DFT results

We ran GAM on CuGaHg2S2Se2 (space group Cm) (2/2 superlattice) and found that its theoretical Eg is 0.00 eV.
We ran HSE06 hybrid DFT on TaMo3 (space group Fm-3m) and found that its theoretical Eg is 0.00 eV.
We ran HSE06 hybrid DFT on LaYTa2O8 (space group P2) (1 + 1 superlattice) and found that its theoretical Eg is 5.60 eV.
When Mg2Ag2AsP (space group P4mm) (3 + 3 superlattice) is calculated with HSE06 hybrid DFT, the theoretical Eg is 0.00 eV.
We ran HSE06 hybrid DFT on BiRu3SbTi2 (space group R3m) (2/2 superlattice) and found that its theoretical Eg is 1.07 eV.
When PbSeS (space group P21212) (2 + 2 superlattice) is calculated with HSE06 hybrid DFT, the theoretical Eg is 1.05 eV.
We ran GGA-PBEsol on AmOCl (space group P4/nmm) (remark: doubtful) and found that its theoretical Eg is 0.00 eV.
We ran DFT-LDA on Ti2TaMoGeSi (space group P4mm) (1 + 1 superlattice) and found that its theoretical Eg is 0.00 eV.